Compound, Space group, Case, Functional, Remark, Lowest ω_opt(Γ) (< 0 if imaginary) [1/cm]
Heusler InMnAu2, -, -, r²SCAN, -, 72.22
Hf3NbCN3, Amm2, -, GGA-PBEsol, -, 96.89
SrGaBO4, Pnma, -, MACE-MPA-0 (machine-learned potential), -, -85.31
AlB2-type CrB2, -, under biaxial strain of +3% in the (0001) plane, BEEF-vdW, doubtful, 407.0
Y4SiGeTe2, Cmmm, -, PET-OMat-S (machine-learned potential), -, 64.53
Ir7Pd2, P-31m, -, GGA-PBEsol, -, 84.58
La2Pt3Hg3, Amm2, -, PET-OMAD-S (machine-learned potential), -, 42.12
BaMn2Si2, I4/mmm, -, MACE-MPA-0 (machine-learned potential), doubtful: it relaxed to a cell whose proportions differ from the given one's by over 8%, 117.4
Pb2Y2ZnW2O12, R-3, -, MACE-MPA-0+D3(BJ) (machine-learned potential), -, 55.57
BaAgCu2, R-3m, -, PET-OMat-S (machine-learned potential), -, 50.41
CS2, P42/mnm, at p = 1.5 GPa, DFT-LDA, -, 78.69
Sr2Pt3CdSb4, P-4m2, -, GGA-PBEsol, -, -35.95